Computed values

At the PET-OMAD-S (machine-learned potential) level, the (100) surface of YTe2 (P4/nmm) (6.6 Å film) shows a surface energy of 0.65 J/m2.

According to HSE, Zr replacing La (next to 4 Al and 4 Mg) in MgLa$_3$Al$_2$ (P$\bar{3}$m1) (1 in 18) (remark: doubtful: it includes the strain energy of another functional's geometry) has a substitution energy of 0.61 eV.

At the r²SCAN level, the (001) surface of YGaF6 (Fm-3m) (12.2 Å film) shows an electron affinity of 2.89 eV.

At the PBEsol+DMFT level, BaPd2Sb2 (P4/nmm) shows a theoretical band gap of 0.00 eV.